Computed values

At the Boltzmann equation in PET-MAD, on a structure that the potential relaxed and DFT didn't level, AgLa2AuTe4 in P21 (temperature: 300) shows a mean lattice thermal conductivity at 300 K by the Boltzmann equation in a learned potential of 0.44 W/(m K), a lattice thermal conductivity in its best direction at 300 K by the Boltzmann equation in a learned potential of 0.54 W/(m K), a lattice thermal conductivity in its worst direction at 300 K by the Boltzmann equation in a learned potential of 0.37 W/(m K), a ratio of the best direction's lattice thermal conductivity to the worst's at 300 K by the Boltzmann equation in a learned potential of 1.46, a mean lattice thermal conductivity with one isotope of each element at 300 K by the Boltzmann equation in a learned potential of 0.44 W/(m K) and a mean width of the phonons, as a share of their frequency, at 300 K by the Boltzmann equation in a learned potential of 6.27 %.
At the Boltzmann equation in PET-MAD, on a structure that the potential relaxed and DFT didn't level, K5InSe4 (potassium indium selenide) in Pbca, orthorhombic (temperature: 300) shows a mean lattice thermal conductivity at 300 K by the Boltzmann equation in a learned potential of 0.39 W/(m K), a lattice thermal conductivity in its best direction at 300 K by the Boltzmann equation in a learned potential of 0.41 W/(m K), a lattice thermal conductivity in its worst direction at 300 K by the Boltzmann equation in a learned potential of 0.38 W/(m K), a ratio of the best direction's lattice thermal conductivity to the worst's at 300 K by the Boltzmann equation in a learned potential of 1.09, a mean lattice thermal conductivity with one isotope of each element at 300 K by the Boltzmann equation in a learned potential of 0.39 W/(m K) and a mean width of the phonons, as a share of their frequency, at 300 K by the Boltzmann equation in a learned potential of 4.86 %.